Computed values

At the rev-vdW-DF2 level, O in place of one Si atom 4.4 Å below the Si-terminated tetragonal MoSi2(112) surface (O relaxes off the site) shows a height of the oxygen atom over the uppermost atoms of the pristine surface of -2.68 Å, an off-site displacement of O of 1.67 Å, a r(O–nearest Si) of 1.70 Å, a net charge on oxygen (Bader partitioning) of -1.39 e and a Δr_max (host atoms) of 0.59 Å. According to rev-vdW-DF2, subsurface O_i in WSi₂(112) (tetragonal, Si termination) (energetically most favourable site up to 2.15 Å into the slab, at 1.2 O atoms per square nanometre) (remark: a host atom moved far off its site) has a height of the oxygen atom over the uppermost atoms of the pristine surface of -0.80 Å, a r(O–nearest Si) of 1.78 Å, a r(O–nearest W) of 2.22 Å and a net charge on oxygen (Bader partitioning) of -1.37 e.